We ran DFT-PBEsol on the Zr₅Fe₄Co(110) surface [No. 123] (6.6 Å thick film) and found that its work function is 4.12 eV.
We ran DFT-HSE06 on the Sr₂AgGa(010) surface [No. 38] (6.8 Å thick film) and found that its work function is 3.00 eV.
We ran DFT (LDA) on the V₁₀Mo(100) surface [No. 12] (15.9 Å thick film) and found that its work function is 3.92 eV.
We ran DFT-HSE06 on the AlB2-type GdB₂(11-20) surface (6.5 Å thick film) and found that its work function is 2.53 eV.